First-principles data

monoclinic AuCuTlRbI4 [C2] by PBEsol+D3(BJ) (remark: doubtful: it includes the strain energy of another functional's geometry) => E_form -0.67 eV per atom
orthorhombic TiWSiGe3 [Amm2] by PBEsol => E_form -0.29 eV per atom
monoclinic ScNaAs2O7 [C2] by SevenNet-l3i5 (machine-learned potential) => E_form -1.92 eV per atom
hexagonal Hf2SiO [P6_3/mmc] by r2SCAN => E_form -1.41 eV per atom
BaTaNbF6 [P312] by r2SCAN => E_form -2.99 eV per atom
Ag2CuTaTe4 [P-42m] by vdW-DF2 => E_form -0.23 eV per atom
La2Au2Zn4InGa [C222] by AM05 => E_form -0.46 eV per atom
tetragonal Al2GaYN4 [P-42m] by PET-MAD-S 1.6 (machine-learned potential) => E_form -1.23 eV per atom
TiTeSe [Cm] by r2SCAN+rVV10 => E_form -1.07 eV per atom
cubic RhRuZrAg [F-43m] by r2SCAN-L => E_form -0.15 eV per atom
monoclinic Cu2AgNi [P2/m] by PET-OMat-S (machine-learned potential) => E_form 0.14 eV per atom
tetragonal TlPt2Ti2Sb [I-42d] by PBEsol => E_form -0.63 eV per atom
hexagonal caesium graphite (CsC8) [P6/mmm] by HSE06 (remark: doubtful: it includes the strain energy of another functional's geometry) => E_form -0.10 eV per atom [expt.: CsC8 (phase not stated): formation enthalpy -20.2 kcal/mol (298 K)]
PdCuGa2 [P4/mmm] by SCAN+rVV10 (remark: doubtful: it includes the strain energy of another functional's geometry) => E_form -0.30 eV per atom
MoPt3 [R-3m] by MACE-MPA-0 (machine-learned potential) => E_form -0.19 eV per atom
orthorhombic CuRhIrTi [Pmmm] by r2SCAN+D3(BJ) => E_form -0.58 eV per atom